{"formula": "beta-Ga2O3", "case": "substitutional Na impurity at the Ga site, 4i lattice site, nearest-neighbour shell of 6 O atoms, mean separation 1.99 Å", "xc": "r²SCAN with HSE06 band edges + a polaron self-interaction correction", "remark": "the host's gap may be too narrow; the carriers probably lie mostly on the host's atoms", "trap level E_t − E_v (-/2-) [eV]": 1.90, "trap depth E_c − E_t (-/2-) [eV]": 2.30}
{"formula": "2H-WS2", "sg": "P63/mmc", "case": "N on S's site", "xc": "r²SCAN+rVV10 with HSE06 band edges", "remark": "may be too deep; only probably shallow; this method missed its lab check", "acceptor ionization energy (0/-) [eV]": 0.16, "trap depth E_c − E_t (0/-) [eV]": 1.42}